formula  space group  system  theory  remark  result
Heusler GeLiPd2  -  -  rev-vdW-DF2  -  electronic DOS in a window of about ±0.4 eV centered on the Fermi energy 0.449 states/eV per atom
NbS3TeW  P3m1, #156  Ta atom occupying a Nb lattice site, 1 out of 4  vdW-DF  doubtful  electronic DOS in a window of about ±0.4 eV centered on the Fermi energy 0.474 states/eV per atom
CN7Ti8  Cmmm, #65  -  GGA-PBE  -  electronic DOS in a window of about ±0.4 eV centered on the Fermi energy 0.399 states/eV per atom
ThSc  P4/mmm  -  r²SCAN  doubtful  electronic DOS in a window of about ±0.4 eV centered on the Fermi energy 1.224 states/eV per atom
Al4Sr  I4/mmm, #139  -  r2SCAN+rVV10  -  electronic DOS in a window of about ±0.4 eV centered on the Fermi energy 0.248 states/eV per atom
B4C2La  Amm2, #38  -  PBEsol+D3(BJ)  doubtful  electronic DOS in a window of about ±0.4 eV centered on the Fermi energy 0.206 states/eV per atom
FeNiV6  Pm-3, #200  Mn atom occupying a Fe lattice site, 1 out of 4  GGA-PBE  -  electronic DOS in a window of about ±0.4 eV centered on the Fermi energy 1.039 states/eV per atom
CGeSiSn  Pmn21, #31  -  r²SCAN  -  electronic DOS in a window of about ±0.4 eV centered on the Fermi energy 0.270 states/eV per atom; alloy formation enthalpy from the Pmn21 parent compounds Ge2SiC and Sn2SiC -24.32 meV atom⁻¹
IrO4Pt  P-3m1, #164  neutral Pt-site vacancy, calculated in a cell of 24 atoms  PBE+D3(BJ)  -  electronic DOS in a window of about ±0.4 eV centered on the Fermi energy 0.648 states/eV per atom
Cu  -  -  WC  -  electronic DOS in a window of about ±0.4 eV centered on the Fermi energy 0.284 states/eV per atom
Ge3SiC  Cm  -  GFN1-xTB (tight binding)  -  electronic DOS in a window of about ±0.4 eV centered on the Fermi energy 0.082 states/eV per atom; alloy formation enthalpy from the Cm parent compounds Ge3Si2 and Ge3C2 -34.04 meV atom⁻¹
GeSe4Sn2Te2  -  two-dimensional (2D) nanosheet  r²SCAN  -  electronic DOS in a window of about ±0.4 eV centered on the Fermi energy 0.271 states/eV per atom
N3PTa2Ti2  I4/mmm, #139  -  GGA-PBE  -  electronic DOS in a window of about ±0.4 eV centered on the Fermi energy 0.510 states/eV per atom
Se  Pm-3m, #221  I at a substitutional site, 1 out of 64  RPBE  -  electronic DOS in a window of about ±0.4 eV centered on the Fermi energy 0.524 states/eV per atom
InLiN4Ta2  F222, #22  -  WC  -  electronic DOS in a window of about ±0.4 eV centered on the Fermi energy 0.272 states/eV per atom
C7Ta5Zr2  P-1, #2  W atom occupying a Ta lattice site (site 1 of 3), 1 out of 10  GGA-PBEsol  -  electronic DOS in a window of about ±0.4 eV centered on the Fermi energy 0.301 states/eV per atom
N5NbTi4  R-3m, #166  neutral Nb-on-Ti antisite defect (site 2 of 2), calculated in a cell of 40 atoms  GGA-PBEsol  -  electronic DOS in a window of about ±0.4 eV centered on the Fermi energy 0.407 states/eV per atom
A15 AuNb3  -  Cu atom occupying an Au lattice site, 1 out of 8  LDA  -  electronic DOS in a window of about ±0.4 eV centered on the Fermi energy 1.154 states/eV per atom
Hf2CN  P4/mmm  Cl substituting for N, 1 in 8  revTPSS  -  electronic DOS in a window of about ±0.4 eV centered on the Fermi energy 0.231 states/eV per atom
MoNb2Si6  C222, #21  neutral Nb-site vacancy, calculated in a cell of 36 atoms  r²SCAN  -  electronic DOS in a window of about ±0.4 eV centered on the Fermi energy 0.276 states/eV per atom
Sn7Zr10  P-31m, #162  -  GGA-PBEsol  -  electronic DOS in a window of about ±0.4 eV centered on the Fermi energy 0.659 states/eV per atom
InLiO  P4/mmm, #123  -  vdW-DF-cx  -  electronic DOS in a window of about ±0.4 eV centered on the Fermi energy 0.172 states/eV per atom
TaSiC2  R3m  neutral Si vacancy, 28-atom cell  optB88-vdW  -  electronic DOS in a window of about ±0.4 eV centered on the Fermi energy 0.276 states/eV per atom
MoS2Se2Ti  P3m1, #156  Sb atom occupying a Ti lattice site, 1 out of 4  GFN1-xTB (tight binding)  doubtful: it relaxed to a cell whose proportions differ from the given one's by over 8%  electronic DOS in a window of about ±0.4 eV centered on the Fermi energy 0.376 states/eV per atom